Simulation summary

Q: What does optB88-vdW//rev-vdW-DF2 give for the reaction CH3CH(CH3)NC(CH3)O* → CH3C(CH3)NC(CH3)O* + H* on Cu(111) (remark: the same calculation in rev-vdW-DF2 missed its lab check)?
A: The transition-state energy relative to the adsorbed reactant is 1.36 eV.

Q: What does transition-state theory on rev-vdW-DF2//r2SCAN+rVV10 (no better than guessing on published processes) give for the initial uptake of MoO2Cl2 after the inhibitor CF3COOH (100 Pa; a full layer wherever it stays) on uncovered Mo(110) vs. NH₂/NH-terminated amorphous Si₃N₄ (4.3 and 4.3 per nm² respectively) (precursor partial pressure 10 Pa) (remark: this method missed its lab check on sticking probabilities; first steps on ideal surfaces, not a film's selectivity; one patch of a glass that a learned potential made; the limits are for a further step that takes 1 s or no time; the slab has a lower form; this approach missed its lab check on selectivity; uptake on Mo(110) is rough; uptake on Si3N4 may be too high)?
A: The lower limit of log_10[R_uptake(Mo(110))/R_uptake(Si₃N₄)] at 250 °C is 4.1, the lower limit of log_10[R_uptake(Mo(110))/R_uptake(Si₃N₄)] at 400 °C is 0.1, the upper end of the range of log10(rate on Mo(110) / rate on Si₃N₄) for uptake at 250 °C is 12.0 and the upper end of the range of log10(rate on Mo(110) / rate on Si₃N₄) for uptake at 400 °C is 10.3.